Computed values

## In2SnSiO7 in Cm
GGA-PBEsol results
atomic volume: 13.3 Å³ per atom

## monoclinic ZnCdPb2SnSe5 in Cm
PET-OMat-S (machine-learned potential) results
ω_max(Γ) of the simulation cell: 173.6 cm-1